Computed values

Formula & Symmetry & Method & Remark & Formation enthalpy [eV atom⁻¹] \\
\hline
Pt5Ni3 & R-3m & r2SCAN & - & -0.11 \\
Cu$_{4}$Ag$_{2}$Ni & #160 & optPBE-vdW & doubtful: it includes the strain energy of another functional's geometry & 0.14 \\
CoNb & #51 & RPA@PBEsol & doubtful: it includes the strain energy of another functional's geometry & -0.04 \\
Ir$_{4}$FeCr$_{4}$ & #44 & r2SCAN & - & 0.15 \\
IrY$_{4}$Te$_{3}$ & #65 & PBEsol & - & -1.22 \\
Ga$_{2}$NiIr$_{2}$Zr$_{3}$Mg & #38 & LDA & - & -0.72 \\
Ga$_{3}$Ag$_{4}$MgCa$_{2}$ & #115 & r2SCAN & - & -0.29 \\
AgBa$_{2}$B$_{2}$S$_{6}$ & #12 & PBEsol & - & -1.04 \\
stannite Cu2ZnSiTe4 & I-42m & PBEsol & - & -0.14 \\
SnCo$_{2}$V & #225 & PBEsol & doubtful & -0.07 \\
In$_{2}$Au$_{2}$Mg$_{2}$Sr & #166 & rSCAN & doubtful: it includes the strain energy of another functional's geometry & -0.49 \\
In$_{3}$ScSr$_{2}$O$_{8}$ & #166 & PBEsol & - & -2.33 \\